Calculated properties

Zn substituting for Si at the Σ11 (113)[1-10] symmetric tilt grain boundary in fluorite CoSi2 (2.13 solutes per nm² of boundary) was studied in r2SCAN meta-GGA, where its shortest Zn-Co distance equals 2.47 Å, its shortest Zn-Si distance equals 2.51 Å and its expansion normal to the boundary, relative to the clean one equals 0.03 Å.